DFT results

Formula; Case; Functional; Remark; Carbon-13 contact hyperfine coupling [MHz]; Dipolar ¹³C hyperfine coupling constant T (A∥ = a_iso + 2T) [MHz]
4H-SiC; carbon–magnesium complex (C_{Si}–Mg_{Si}), 4H polytype, charge +1, spin 3/2, on the hexagonal site of Si and the quasi-cubic site of Si, about Cs symmetry, nucleus: C with 3 Si at 1.85 to 1.87 Å, with the most spin; r²SCAN on HSE06 geometries; in a test radical the isotropic part was over 25% off the all-electron value; 54.1; 20.2